First-principles data

crystal  case  method  remark  result
amorphous In-Ga-Zn oxide (In:Ga:Zn = 3:2:1)  O atom (bonded to 2 In and 1 Ga at 1.81 to 2.23 Å), defect-free, quenched sample 3  r2SCAN with semicore states  such values missed their lab check; a learned potential made the glass  NQCC C_Q for ¹⁷O 4.05 MHz
Ga2O3 in the amorphous phase  O atom (bonded to 3 Ga; 2.39 Å from the defect) at interstitial H (charge +1; as a hydroxyl; nearest metals Ga at 2.3 Å, Ga at 2.6 Å, Ga at 2.7 Å, Ga at 2.7 Å and Ga at 2.9 Å)  r²SCAN  such values missed their lab check; a learned potential made the glass  NQCC C_Q for ¹⁷O 4.59 MHz; asymmetry parameter of the nuclear quadrupole interaction 0.64
amorphous In-Zn oxide (In:Zn = 1:5)  O atom (bonded to 4 Zn at 1.97 to 1.99 Å), defect-free, quenched sample 3  LAK on r2SCAN geometries  such values missed their lab check; a learned potential made the glass  NQCC C_Q for ¹⁷O 1.06 MHz
amorphous In-Zn oxide (In:Zn = 2:1)  O atom (bonded to 4 In at 2.12 to 2.40 Å), defect-free, quenched sample 4  r2SCAN with semicore states  such values missed their lab check; a learned potential made the glass; the sign means little, as η is near 1  NQCC C_Q for ¹⁷O 2.32 MHz
amorphous In-Ga-Zn oxide (In:Ga:Zn = 2:3:1)  O atom (bonded to 3 In and 1 Zn at 1.95 to 2.21 Å), defect-free, quenched sample 4  LAK on r2SCAN geometries  such values missed their lab check; a learned potential made the glass  NQCC C_Q for ¹⁷O -1.16 MHz
amorphous 5:1:6 indium-gallium-zinc oxide  O atom (bonded to 4 Zn; 3.19 Å from the defect) at an O vacancy holding one H (charge -1; as H on metal; the missing O was bonded to 2 In and 2 Zn; nearest metals Zn at 2.0 Å, In at 2.0 Å, Zn at 2.2 Å, In at 2.4 Å and Zn at 3.1 Å)  r²SCAN  such values missed their lab check; a learned potential made the glass; it may ionize in a larger cell; metals trap two of the electrons, and in HSE06 such forms are almost never as stable as charge +1; the sign means little, as η is near 1  NQCC C_Q for ¹⁷O 2.16 MHz; asymmetry parameter of the nuclear quadrupole interaction 0.96
amorphous 1:3:2 indium-gallium-zinc oxide  O atom (bonded to 1 In and 3 Zn; 2.70 Å from the defect) at an O vacancy with one H 3.6 Å away (charge -1; as H on metal; the missing O was bonded to 1 Ga and 3 Zn; the metals nearest to the vacant site are Zn at 1.2 Å, Ga at 1.6 Å, Zn at 2.4 Å, Ga at 3.0 Å and Ga at 3.5 Å)  r²SCAN  such values missed their lab check; a learned potential made the glass; metals trap two of the electrons, and in HSE06 such forms are almost never as stable as charge +1  NQCC C_Q for ¹⁷O -1.85 MHz; asymmetry parameter of the nuclear quadrupole interaction 0.70
amorphous GaZnO_x (Ga/Zn = 1/1)  O atom (bonded to 3 Ga; 2.64 Å from the defect) at interstitial H (charge -1; as H on metal; nearest metals Ga at 1.5 Å, Zn at 2.1 Å, Ga at 2.7 Å, Zn at 2.9 Å and Ga at 3.1 Å)  r²SCAN  such values missed their lab check; a learned potential made the glass; usually not the lowest form at this charge; includes a lasting rearrangement of the glass  NQCC C_Q for ¹⁷O 5.04 MHz; asymmetry parameter of the nuclear quadrupole interaction 0.50